{"compound": "NiPd2Cu", "space_group": "Fm-3m", "system": "j: 0.0, double counting: fixed, bands: r2scan, kelvin: 600", "method": "r²SCAN+DMFT at 600 K with J = 0 eV and a fixed double counting", "magnetic ions' share of the states at the poorer edge of the gap by DMFT, taken as 0 if there is no gap or a wide band sets it [%]": 0.00}
{"compound": "PrCoSnH2", "space_group": "P6_3/mmc", "method": "r2SCAN", "remark": "4f moments left out; the magnetic order is undecided", "magnetic moment [μB/atom]": 0.00}
{"compound": "CdInBiTe", "space_group": "Cmmm", "method": "r²SCAN+rVV10", "density [g/cm³]": 6.11, "energy above competing phases [meV/atom]": 117, "cohesive energy [eV/atom]": 2.42, "states at Fermi level [per eV per atom]": 0.00}
{"compound": "InSi2Sb", "space_group": "Pc", "method": "r²SCAN+rVV10", "volume [Å³/atom]": 27.5}
{"compound": "MgZrCo4", "space_group": "F-43m", "method": "PBEsol", "largest atomic moment [μB]": 0.92, "magnetisation [T]": 0.48, "size of the spin polarisation at Fermi level [%]": 47, "lead of parallel spins over the best other order [meV per magnetic atom]": 11}
{"compound": "FeCo3Ni4Si4", "space_group": "P6_3/mmc", "method": "r2SCAN", "formation energy [eV/atom]": -0.35}
{"compound": "SrYMgZr2N5", "space_group": "R3m", "method": "r2SCAN", "shear modulus [GPa]": 112, "Young's modulus [GPa]": 275}
{"compound": "Ru3Au5", "space_group": "Pmn21", "method": "r2SCAN", "formation energy [eV/atom]": 0.05}
{"compound": "ZrFe2Co2Si2", "space_group": "Pnnm", "method": "r2SCAN", "shear modulus [GPa]": 86, "Young's modulus [GPa]": 222}
{"compound": "Ni2P2O7", "space_group": "P-31m", "method": "r²SCAN+U", "shear modulus [GPa]": 62.3}
{"compound": "Ti3Mn4AlH", "space_group": "I-4m2", "method": "r2SCAN", "formation energy [eV/atom]": -0.23}
{"compound": "SrIn2ZrN4", "space_group": "R3m", "method": "r2SCAN", "formation energy [eV/atom]": -0.80}
{"compound": "TbFeO3 (terbium orthoferrite)", "space_group": "R3c", "method": "r2SCAN", "density [g/cm³]": 7.54, "energy above competing phases [meV/atom]": 48, "measured": "TbFeO3 (Pnma): density 7.657 g/cm³ (single crystal, X-ray density, X-ray diffraction)"}
{"compound": "MgMoTeO6 (magnesium tellurite molybdate)", "space_group": "P2_12_12", "method": "r²SCAN+rVV10", "magnetic moment [μB/atom]": 0.00}
{"compound": "NiFeAl2S5", "space_group": "Cm", "method": "r²SCAN+rVV10", "formation energy [eV/atom]": -0.91}
{"compound": "Cr3Co2SiC", "space_group": "Fd-3m", "method": "r2SCAN", "formation energy [eV/atom]": -0.14}
{"compound": "Cs2HgPb", "space_group": "Cmcm", "method": "r2SCAN", "volume [Å³/atom]": 48.0}
{"compound": "beta-sodium aluminum dioxide", "method": "r²SCAN+rVV10", "bulk modulus [GPa]": 90}
{"compound": "CuAuCdO", "space_group": "P4mm", "method": "r2SCAN", "volume [Å³/atom]": 16.0}
{"compound": "Ti3Al2O", "space_group": "P4_132", "method": "r2SCAN", "magnetic moment [μB/atom]": 0.00}
{"compound": "orthorhombic BeSiN2", "space_group": "Pna21", "method": "GW (G₀W₀@r²SCAN)", "computed band gap [eV]": 7.41}
{"compound": "YZrIrO6", "space_group": "Pna21", "method": "r2SCAN", "volume [Å³/atom]": 12.4}
{"compound": "Ba3Mo4N8", "space_group": "Cm", "system": "non-spin-polarized", "method": "r2SCAN", "density [g/cm³]": 4.80, "cohesive energy [eV/atom]": 5.17, "states at Fermi level [per eV per atom]": 0.428}
{"compound": "Y2Zr2O7 (yttrium zirconate)", "space_group": "Amm2", "method": "r2SCAN", "formation energy [eV/atom]": -3.72, "measured": "Y2Zr2O7 (Fm-3m): formation enthalpy -985.18 kcal/mol, or -3.8838 eV/atom (298 K)"}
{"compound": "TiFeGe", "space_group": "P-62m", "system": "double counting: fixed, bands: r2scan, kelvin: 600", "method": "r²SCAN+DMFT at 600 K with a fixed double counting, paramagnetic", "paramagnet's gap by DMFT [eV]": 0.0, "paramagnet's largest lasting local moment along one axis by DMFT [μB]": 0.93, "largest instantaneous local moment along one axis by DMFT [μB]": 1.91}
{"compound": "Bi3GaSe6", "space_group": "C2", "method": "r²SCAN+rVV10", "formation energy [eV/atom]": -0.45}
{"compound": "BaCu2O3", "space_group": "I4_1/amd", "method": "r2SCAN", "bulk modulus [GPa]": 107}
{"compound": "FeNi2", "space_group": "Immm", "method": "r²SCAN with spin-orbit coupling, self-consistent", "self-consistent anisotropy constant K in r2SCAN [MJ/m³]": 0.85, "self-consistent anisotropy energy per magnetic atom in r2SCAN [meV]": 0.058}
{"compound": "Sn2SbO6", "space_group": "P-1", "method": "r²SCAN+rVV10", "volume [Å³/atom]": 12.3}
{"compound": "Be4Al5V3O16", "space_group": "Pm", "method": "r²SCAN+U", "remark": "the magnetic order is undecided", "magnetic moment [μB/atom]": 0.07}
{"compound": "Ba2SrPb2Sn4", "space_group": "C2/m", "method": "r²SCAN+rVV10", "volume [Å³/atom]": 35.0}
{"compound": "Rh2RuTe6", "space_group": "C2/m", "method": "r²SCAN+rVV10", "volume [Å³/atom]": 23.4}